{"formula": "Sr4Re7O28Cl", "sg": "P1", "xc": "r2SCAN meta-GGA", "net magnetic moment μ [μB/atom]": 0.00}